Simulation summary

crystal & space group & theory & bulk modulus K [GPa] \\
\hline
ScGaCO & R-3m & DFT (PBEsol) & 176 \\